compound; space group; system; method; remark; result
monoclinic AgMgInSe3; #8; -; HSE06 + spin-orbit coupling; -; intrinsic Seebeck coefficient at 900 K -422 μV K⁻¹
tetragonal MgZn2WN4; #121; -; r2SCAN; signs depend on the cell's orientation; "r63 (electronic contribution) 1.99 pm/V; r41 (electronic contribution) 1.75 pm/V"
monoclinic As2S3O12; #14; -; r2SCAN and r2SCAN+rVV10; -; "electronic dielectric constant 2.85; ε0 − ε∞ 4.71; refractive index 1.69; birefringence magnitude 0.108; sub-bandgap reflectance 0.065; αe 21.1 Å³ per formula unit"
orthorhombic La3GeS6; #36; -; r2SCAN+rVV10; "has imaginary modes; without LO-TO splitting"; maximum zone-center phonon frequency (no LO-TO splitting) 327 cm-1
orthorhombic Li4Sm3Ge4; #71; -; r2SCAN; -; "average on-site IFC (Li) 60 N/m; average on-site IFC (Sm) 98 N/m; average on-site IFC (Ge) 94 N/m"
rhombohedral BiNiIn2O6; #146; -; r2SCAN+U; -; "phonon free energy at 50 K 54 meV per atom; phonon free energy at 100 K 52 meV per atom; phonon free energy at 200 K 41 meV per atom; phonon free energy at 298 K 22 meV per atom; phonon free energy at 600 K -77 meV per atom; phonon free energy at 1000 K -264 meV per atom"
tetragonal YAgOTe; #129; mobile holes (h⁺); HSE06 + spin-orbit coupling; -; "thermopower at 300 K for a doping level of 1e+18 cm⁻³ 426 μV K⁻¹; thermopower at 300 K for a doping level of 1e+19 cm⁻³ 242 μV K⁻¹; thermopower at 300 K for a doping level of 1e+20 cm⁻³ 146 μV K⁻¹; thermopower at 300 K for a doping level of 1e+21 cm⁻³ 73 μV K⁻¹"
orthorhombic CaY2O4; #62; -; r2SCAN; -; "one-dimensional rms displacement of Ca atoms at 0 K 0.051 Å; one-dimensional rms displacement of Y atoms at 0 K 0.035 Å; one-dimensional rms displacement of O atoms at 0 K 0.058 Å"